Within binary-encounter-Bethe (BEB) theory on G0W0 levels//ωB97X-D3(BJ), gaseous Al(allyl)Me2 (name: (allyl)dimethylaluminium) (remark: not checked against measurements) is found to have an electron-impact ionization rate coefficient (Maxwellian electrons, kT = 2 eV) of 5.8e-16 m³/s, an electron-impact ionization rate coefficient (Maxwellian electrons, kT = 3 eV) of 4.3e-15 m³/s, an electron-impact ionization rate coefficient (Maxwellian electrons, kT = 5 eV) of 2.7e-14 m³/s and an electron-impact ionization rate coefficient (Maxwellian electrons, kT = 10 eV) of 1.3e-13 m³/s.